Formula; System; Theory; Average in-plane outward relaxation of the nearest S atoms away from the guest [Å]; max. atomic displacement (sheet) [Å]; net spin moment [μ_B]; Largest antiparallel local magnetic moment (magnitude, within the PAW sphere) [μ_B]; Largest site-projected magnetic moment, absolute value within its PAW sphere [μ_B]
one He atom on free-standing monolayer 1H-MoS2 with a hole of one ring (three Mo and three S columns); at the transition state for permeation; r2SCAN+rVV10; 0.02; 0.03; 0.00; 0.40; 0.48